Calculated properties

[a hydrogen-like model (on r2SCAN+rVV10's band mass)] CdHg2MgTe4 (I-42m), H interstitial (H_{i}) (remark: a hydrogen-like estimate): donor level below the CBM (HSE06) = 0.01 eV, HSE06 ionization energy of the deepest defect level, measured from the nearer band edge = 0.01 eV
[the study of a defect in HSE06 (with r2SCAN+rVV10's lattice and size correction)] Mg2TeSe (R3m), As dopant on a Te site (As_{Te}): donor level below the CBM (HSE06) = 2.28 eV, EA − E_VBM of the defect (HSE06) = 0.87 eV, HSE06 ionization energy of the deepest defect level, measured from the nearer band edge = 0.87 eV
[a hydrogen-like model (on r2SCAN's band mass)] wurtzite BP (P63mc), Ge on B's site (remark: a hydrogen-like estimate): donor level below the CBM (HSE06) = 0.06 eV, HSE06 ionization energy of the deepest defect level, measured from the nearer band edge = 0.06 eV
[the study of a defect in HSE06 (in r2SCAN+rVV10's lattice)] ScBi3S6 (R-3), Mo dopant on a Sc site (Mo_{Sc}): donor level below the CBM (HSE06) = 1.50 eV, HSE06 ionization energy of the deepest defect level, measured from the nearer band edge = 0.89 eV
[the study of a defect in HSE06 (with r2SCAN's lattice and size correction)] tetragonal β-bismuth oxide, Ge dopant on a Bi site (Ge_{Bi}): donor level below the CBM (HSE06) = 0.19 eV, EA − E_VBM of the defect (HSE06) = 2.56 eV, HSE06 ionization energy of the deepest defect level, measured from the nearer band edge = 0.19 eV
[the study of a defect in HSE06 (with r2SCAN's lattice and size correction)] tetragonal cadmium diphosphide, F interstitial (F_{i}): donor level below the CBM (HSE06) = 1.38 eV, EA − E_VBM of the defect (HSE06) = 0.76 eV, HSE06 ionization energy of the deepest defect level, measured from the nearer band edge = 0.76 eV
[the study of a defect in HSE06 (with r2SCAN's lattice and size correction)] Ga2GeS (I-42d), Ru dopant on a Ga site (Ru_{Ga}): donor level below the CBM (HSE06) = 1.09 eV, EA − E_VBM of the defect (HSE06) = 0.97 eV, HSE06 ionization energy of the deepest defect level, measured from the nearer band edge = 0.59 eV
[the study of a defect in HSE06 (with r2SCAN's lattice and size correction)] Bi2Ge3O9 (P63/m), Te dopant on a Ge site (Te_{Ge}): donor level below the CBM (HSE06) = 3.19 eV, HSE06 ionization energy of the deepest defect level, measured from the nearer band edge = 1.44 eV